formula; system; theory; remark; isotropic hyperfine parameter a for In-115 [MHz]; smallest-magnitude principal value of the ¹¹⁵In hyperfine tensor [MHz]; principal value of A(¹¹⁵In) with the second-largest magnitude [MHz]; strongest principal hyperfine coupling to the indium-115 nucleus [MHz]
amorphous InGaZnO4 of low density (4.75 g/cm³); "In atom (neighbours O at 2.12, 2.15, 2.17, 2.20 and 2.23 Å; nearest metal Zn at 3.17 Å; 4.34 Å from the defect) at interstitial H (charge 0; as H on metal; nearest metals Zn at 1.7 Å, Ga at 2.0 Å, Zn at 3.3 Å, Zn at 3.7 Å and In at 3.7 Å)"; HSE06 on r²SCAN geometries; "a learned potential made the glass; the structure isn't a minimum in HSE06; this method's Ga and In couplings were 30 to 70% too small in two measured radicals; the isotropic part lacks core polarization; this form is never the stable one in HSE06"; -47.6; -46.4; -48.2; -48.3